ZrTiSn2S8, sheet
functional: DFT-HSE06
remark: doubtful: it includes the strain energy of another functional's geometry
mixing enthalpy ΔH_mix with respect to TiSnS₄ and ZrSnS₄ in the same 2D structure: 3.762 meV/atom